Computed values

We ran r2SCANh on Fe substituting for Ge in α-GeTe (R3m) (3.7% Fe) and found that its cell spin magnetic moment is 4 Bohr magnetons and its largest local spin magnetic moment μ_spin is 3.506 Bohr magnetons.

When neutral O_i in MnPt3O6 (Cmmm, No. 65) (simulation box of 30 atoms) is calculated with MGGAC (remark: not the ground state), the cell spin magnetic moment is 14.99 Bohr magnetons and the largest local spin magnetic moment μ_spin is 4.501 Bohr magnetons.

We ran DFT-PBEsol on N_O (site 2 of 4) in Na2BSO4F3 (P-1, No. 2) (N doping level: 12.5%) and found that its cell spin magnetic moment is 1 Bohr magnetons and its largest local spin magnetic moment μ_spin is 0.478 Bohr magnetons.

When Be_Cu in hexagonal beta-CuCNS (site fraction 1/8) is calculated with optPBE-vdW (remark: doubtful: the moment doesn't fit the electron count, so bands are partly filled on this k-mesh), the cell spin magnetic moment is 0.516 Bohr magnetons and the largest local spin magnetic moment μ_spin is 0.069 Bohr magnetons.

When Bi_Sn in BaSn3O4 (P-62c, No. 190) (site fraction 1/12) is calculated with DFT-r2SCAN, the cell spin magnetic moment is 1 Bohr magnetons and the largest local spin magnetic moment μ_spin is 0.104 Bohr magnetons.

We ran WC on Y_Ca in CaTiF6 (C2/m, No. 12) (site fraction 1/4) and found that its cell spin magnetic moment is 1 Bohr magnetons and its largest local spin magnetic moment μ_spin is 0.308 Bohr magnetons.

When neutral V_Al in Sr2AlO3H (I4mm, No. 107) (simulation box of 35 atoms) is calculated with r2SCAN+D3(BJ)-ATM, the cell spin magnetic moment is 3 Bohr magnetons and the largest local spin magnetic moment μ_spin is 0.649 Bohr magnetons.

We ran BLYP on Si_N (site 2 of 3) in wurtzite-derived Zn3MoN4 (site fraction 1/16) and found that its cell spin magnetic moment is 0.999 Bohr magnetons and its largest local spin magnetic moment μ_spin is 0.353 Bohr magnetons.

When Cl_O in Cs3TeO4F (P-43m, No. 215) (site fraction 1/16) is calculated with DFT-r2SCAN, the cell spin magnetic moment is 1 Bohr magnetons and the largest local spin magnetic moment μ_spin is 0.232 Bohr magnetons.

When Ba substituting for Ta in ferroelectric LiTaO3 (R3c) (1 in 8) is calculated with PBEsol+SOC, the cell spin magnetic moment is 2.991 Bohr magnetons, the largest local spin magnetic moment μ_spin is 0.505 Bohr magnetons and the maximum magnitude of the site-projected orbital moment is 0.012 Bohr magnetons.

When neutral F_i in CsRbTeF6 (P3, No. 143) (simulation box of 27 atoms) is calculated with r2SCAN+D3(BJ)-ATM, the cell spin magnetic moment is 1 Bohr magnetons and the largest local spin magnetic moment μ_spin is 0.188 Bohr magnetons.

When neutral V_Cs in elpasolite Cs2NaLaCl6 (simulation box of 30 atoms) is calculated with DFT-HSE06, the cell spin magnetic moment is 0.995 Bohr magnetons.

We ran mBEEF on Au_V in tetragonal LaVO4 (I41/amd, No. 141) (site fraction 1/6) and found that its cell spin magnetic moment is 2 Bohr magnetons and its largest local spin magnetic moment μ_spin is 0.437 Bohr magnetons.

We ran r2SCAN+D3(BJ)-ATM on Cl_S (site 2 of 6) in a sheet of ordered W0.8Mo0.2S1.2Te0.8 (site fraction 1/18) (remark: doubtful: the run may have ended in a false, metastable or unconverged electronic or spin state) and found that its cell spin magnetic moment is 0.000 Bohr magnetons and its largest local spin magnetic moment μ_spin is 0.000 Bohr magnetons.

When neutral v_V (4-fold site) in MgV4O10 (P-1, No. 2) (simulation box of 30 atoms) is calculated with EV93, the cell spin magnetic moment is 0.976 Bohr magnetons and the largest local spin magnetic moment μ_spin is 0.577 Bohr magnetons.

We ran SOGGA on neutral N_i in Y3Sc2InN6 (P-3m1, No. 164) (simulation box of 36 atoms) and found that its cell spin magnetic moment is 0.999 Bohr magnetons and its largest local spin magnetic moment μ_spin is 0.183 Bohr magnetons.

When neutral v_Mg (site 3 of 3) in Mg6VZnO8 (P4/mmm, No. 123) (simulation box of 32 atoms) is calculated with r2SCAN+D3(BJ)-ATM, the cell spin magnetic moment is 4 Bohr magnetons and the largest local spin magnetic moment μ_spin is 1.608 Bohr magnetons.

When Cl_Se in Fr3TeSe (P3, No. 143) (site fraction 1/6) is calculated with TM (remark: doubtful), the cell spin magnetic moment is 0.281 Bohr magnetons and the largest local spin magnetic moment μ_spin is 0.043 Bohr magnetons.

When neutral V_Cd (site 2 of 2) in ordered Cd2Sn2.5Ge0.5O8 (P-1, No. 2) (simulation box of 26 atoms) is calculated with optB88-vdW, the cell spin magnetic moment is 2 Bohr magnetons and the largest local spin magnetic moment μ_spin is 0.741 Bohr magnetons.

When neutral V_In (site 1 of 2) in In2Ga2Al3Sb7 (P1, No. 1) (simulation box of 28 atoms) is calculated with DFT-PBEsol (remark: doubtful), the cell spin magnetic moment is 0.221 Bohr magnetons and the largest local spin magnetic moment μ_spin is 0.041 Bohr magnetons.

We ran DFT-r2SCAN on Fe_In in delafossite AgInO2 (R-3m, No. 166) (Fe doping level: 25%) and found that its cell spin magnetic moment is 5 Bohr magnetons and its largest local spin magnetic moment μ_spin is 4.130 Bohr magnetons.

When H_O (site 1 of 3) in theta-Al2O3 (H doping level: 8.33%) is calculated with DFT (LDA), the cell spin magnetic moment is 1 Bohr magnetons and the largest local spin magnetic moment μ_spin is 0.162 Bohr magnetons.

We ran GAM on neutral V_Nb in NbOCl2Br (C2, No. 5) (simulation box of 30 atoms) and found that its cell spin magnetic moment is 1 Bohr magnetons and its largest local spin magnetic moment μ_spin is 0.401 Bohr magnetons.

When Te substituting for Bi in K2Ca2SbBi (P4mm) (1 in 4) is calculated with PBEsol+D3(BJ) (remark: doubtful: the moment doesn't fit the electron count, so bands are partly filled on this k-mesh), the cell spin magnetic moment is 0.775 Bohr magnetons and the largest local spin magnetic moment μ_spin is 0.023 Bohr magnetons.

When Ga substituting for V (site 4 of 4) in VOF2 (P1) (1 in 12) is calculated with HISS, the cell spin magnetic moment is 10 Bohr magnetons and the largest local spin magnetic moment μ_spin is 1.566 Bohr magnetons.

When neutral V_P (site 1 of 5) in ordered In0.375Ga0.625P0.625As0.375 (Pmm2, No. 25) (simulation box of 32 atoms) is calculated with DFT-HSE06 (remark: doubtful), the cell spin magnetic moment is 0.250 Bohr magnetons and the largest local spin magnetic moment μ_spin is 0.044 Bohr magnetons.

We ran DFT-PBEsol on neutral V_Mg in ordered Mg0.4Cd0.2Zn0.4O (C2, No. 5) (simulation box of 30 atoms) and found that its cell spin magnetic moment is 2 Bohr magnetons and its largest local spin magnetic moment μ_spin is 0.296 Bohr magnetons.

We ran DFT-PBEsol on I substituting for Se in GdCuOSe (P4/nmm) (1 in 8) (remark: doubtful) and found that its cell spin magnetic moment is 55.76 Bohr magnetons and its largest local spin magnetic moment μ_spin is 6.821 Bohr magnetons.

We ran DFT-r2SCAN on Mg_Zr in baddeleyite (ZrO2) (site fraction 1/8) and found that its cell spin magnetic moment is 2 Bohr magnetons and its largest local spin magnetic moment μ_spin is 0.655 Bohr magnetons.

We ran DFT (LDA) on Rb_Ba in rhombohedral BaTiO3 (R3m, No. 160) (site fraction 1/9) (remark: doubtful: the moment doesn't fit the electron count, so bands are partly filled on this k-mesh) and found that its cell spin magnetic moment is 0.860 Bohr magnetons and its largest local spin magnetic moment μ_spin is 0.035 Bohr magnetons.

We ran HISS on neutral V_W in MnWO4 (P-1, No. 2) (simulation box of 36 atoms) and found that its cell spin magnetic moment is 2 Bohr magnetons and its largest local spin magnetic moment μ_spin is 4.508 Bohr magnetons.

We ran r2SCAN+D4 on neutral V_Rb (7-fold site) in glaserite-type Rb3LuP2O8 (simulation box of 42 atoms) and found that its cell spin magnetic moment is 1 Bohr magnetons and its largest local spin magnetic moment μ_spin is 0.096 Bohr magnetons.